Simulation summary

CeDyS3 [Pnma]
functional: r2SCAN
mean Ce Bader volume: 19.5 Å^3
mean Dy Bader volume: 15.6 Å^3
mean S Bader volume: 26.5 Å^3

Th3Ni4Si4 [Immm]
functional: r2SCAN
perceptual lightness L*: 74
CIELAB a*: -1
CIELAB b*: 1
chroma in the CIE L*a*b* colour space: 1

Cs2U3ReO12 [R-3m]
functional: r2SCAN+U
nearest-neighbour bond length d(Re–O): 1.87 Å
nearest-neighbour bond length d(U–O): 2.12 Å
nearest-neighbour bond length d(Cs–O): 3.35 Å

CaLa2SiN [P4/mmm]
functional: r2SCAN
mean atomic volume: 24 Å³ per atom

Fr2K5O2Cl3 [I4/mmm]
functional: r2SCAN+rVV10
valence-band separation E_v1 − E_v2: 0.00 eV

Tl2CeGeSe4 [P2/m]
functional: r2SCAN+rVV10
formation enthalpy: -0.9 eV atom⁻¹

NiRh6Ir [P4/mmm]
functional: r2SCAN
Fermi-level DOS projected onto Ni 3d orbitals (per eV per Ni atom): 1.10
Fermi-level DOS projected onto Rh 4d orbitals (per eV per Rh atom): 1.00
Fermi-level DOS projected onto Ir 5d orbitals (per eV per Ir atom): 0.92

Mg6PtAg2 [P-3m1]
functional: r2SCAN
mean atomic volume: 19 Å³ per atom